Computed values

When the (100) surface of AgRh2Zr2 (No. 127) (3.7 Å thick) is calculated with DFT (r2SCAN), the mean nearest-neighbour distance is 2.584 angstrom, the distance between the top and bottom atomic planes of the slab is 2.408 angstrom and the minimum nearest-neighbour distance is 2.503 angstrom.
We ran DFT (r2SCAN) on the (100) surface of CuRhSi2Zr (No. 119) (7.5 Å thick) and found that its mean nearest-neighbour distance is 2.411 angstrom, its distance between the top and bottom atomic planes of the slab is 6.115 angstrom and its minimum nearest-neighbour distance is 2.266 angstrom.
We ran DFT (r2SCAN) on the (10-10) surface of Ge3La2Mg6 (No. 189) (7.1 Å thick) and found that its mean nearest-neighbour distance is 2.785 angstrom, its distance between the top and bottom atomic planes of the slab is 5.350 angstrom and its minimum nearest-neighbour distance is 2.604 angstrom.
When the (010) surface of Y2NiGe (P21/m) (6.1 Å film) is calculated with DFT (r2SCAN), the mean nearest-neighbour distance is 2.660 angstrom, the distance between the top and bottom atomic planes of the slab is 4.214 angstrom and the minimum nearest-neighbour distance is 2.442 angstrom.
When the (100) surface of FeHfMnSi2 (No. 119) (7.4 Å thick) is calculated with DFT (PBEsol), the mean nearest-neighbour distance is 2.377 angstrom, the distance between the top and bottom atomic planes of the slab is 5.961 angstrom and the minimum nearest-neighbour distance is 2.228 angstrom.
We ran DFT (PBEsol) on the (110) surface of ErPd2Sn (Fm-3m) (4.7 Å film) and found that its mean nearest-neighbour distance is 2.726 angstrom, its distance between the top and bottom atomic planes of the slab is 2.946 angstrom and its minimum nearest-neighbour distance is 2.708 angstrom.
When a nanosheet of SSb2SeTe (No. 12) (2-layer stack) is calculated with r2SCAN+D3(BJ), the mean nearest-neighbour distance is 2.824 angstrom, the thickness excluding van der Waals radii is 16.91 angstrom and the mean interlayer spacing ⟨d⟩ is 9.894 angstrom.
When the (110) surface of MgPd2Zr (No. 225) (9.2 Å thick) is calculated with DFT (r2SCAN), the mean nearest-neighbour distance is 2.721 angstrom, the distance between the top and bottom atomic planes of the slab is 7.117 angstrom and the minimum nearest-neighbour distance is 2.682 angstrom.